DFT results

r²SCAN+rVV10 gives a surface O atom (bonded to 2 Zr, and to Ti of the adsorbate; 0.1 Å above the adsorbate-free surface's top heavy atom) beside intact adsorbed TiCl4 on bare monoclinic ZrO2(-111) (coverage 0.75 per nm²) a shortest bond length O-Zr of 2.15 Å, a longest bond length O-Zr of 2.34 Å and a bond length O-Ti (to the adsorbate) of 1.74 Å.